crystal, symmetry, system, functional, remark, result
CdZn3S2Se2, #6, -, Stillinger-Weber (force field), -, lowest zone-centre optic mode frequency (negative when imaginary) 80.24 cm^-1
Cu2Ga2STe3, #5, +1% equibiaxial strain in (001), N12, -, total energy per atom referenced to zero strain 1.217 meV per atom; half-trace of the in-plane stress tensor (compression negative) 0.922 GPa
Mg2Sc2Ni, Fmmm, -, HISS, -, electronic density of states near the Fermi level (within about 0.4 eV) 0.403 states/eV per atom
AlSnO3, #162, -, DFT-LDA, -, formation energy from the elements -2.4 eV per atom
PdCd, #62, -, rev-vdW-DF2, -, electronic density of states near the Fermi level (within about 0.2 eV) 0.404 states/eV per atom
Mn6InGaC2, #225, -, PET-OMat-S (machine-learned potential), -, v_t (polycrystal) 2.961 km/s; θ_D from the mean sound velocity 434.4 K
ZrTiF6, #225, -, r2SCAN meta-GGA, not the ground state, computed band gap 0.0 eV
TaW2Mo, #12, -, HISS, -, average volume per atom 16 Å³ per atom
Mg3Pt2Au, P4/mmm, -, HSE06 hybrid DFT, -, average volume per atom 16 Å³ per atom
GeSnS3Te, #156, -, r²SCAN+D3(BJ), -, average volume per atom 23 Å³ per atom
GaAlAs2, #10, keeping the GaAlP2 lattice, r2SCAN meta-GGA, -, mean NN distance 2.370 angstrom; average of the 4 shortest interatomic distances from the As site 2.374 angstrom
LaMg6Al2, #123, -, OFR2, -, formation energy from the elements -0.2 eV per atom
Si7C, #38, +3.38% [100]/[001] shear strain, HSEsol, -, lowest zone-centre optic mode frequency (negative when imaginary) 90.95 cm^-1
Y4PSb3, #65, keeping the Sc4PSb3 lattice, DFT (PBEsol), without LO-TO splitting, highest optical phonon frequency at Γ 305 cm^-1
K2RbScI6, R3, on the lattice of K2RbYI6, DFT (PBEsol), without LO-TO splitting, highest optical phonon frequency at Γ 195 cm^-1
SrSn, #63, -, DFT (PBEsol), -, λ 0.255; electron mean free path (EMFP) at 300 K 8.643 nm